HISS predicts that GaPSSe$_3$ (P1, No. 1) has a computed smallest direct gap of 3.384 eV.